DFT results

| Formula | Symmetry | Case | Theory | Remark | Result | experiment |
|---|---|---|---|---|---|---|
| In$_{2}$GaAs$_{3}$ | P3m1 | - | PET-MAD-S 1.6 (machine-learned potential) | - | Hill-averaged shear modulus G$_{H}$ 28.76 GPa; Young's modulus E in the Hill approximation 73.93 GPa; C$_{11}$ 99.19 GPa; C$_{12}$ 38.34 GPa; C$_{13}$ 31.66 GPa; C$_{33}$ 114.8 GPa | - |
| B2 YRh | Pm$\bar{3}$m | - | DFT (PBEsol) | - | computed electronic band gap 0.00 eV | - |
| HgI (mercurous iodide) | P6$_{3}$mc | - | rSCAN | doubtful | density of electronic states g(E) within roughly 0.2 eV on either side of the Fermi level 0.405 states/eV per atom; Fermi-surface average of v$_{F}$ 3.428 10⁵ m/s | - |
| YSc2In2N5 | I4/mmm | - | r2SCAN meta-GGA | - | energy relative to the I4mm ordering -9.872 meV atom⁻¹ | - |
| CrMnSe$_{2}$ | P$\bar{3}$m1 | at a pressure of 10 GPa | DFT (PBE) | not the ground state | magnetization M 1.74 μB/atom | - |
| AuInO$_{3}$ | C2/c | - | SevenNet-0 (machine-learned potential) | - | volume 14.2 Å3/atom | - |
| trigonal tellurium | - | (10$\bar{1}$0)-plane biaxial strain: +1.5% | HSE06+D3(BJ) | - | computed electronic band gap 0.56 eV | unstrained Te (hexagonal, P3121): band gap 0.33 eV |
| AuCu$_{2}$Sn | Amm2 | - | PET-OMat-S (machine-learned potential) | - | volume 16.5 Å3/atom | - |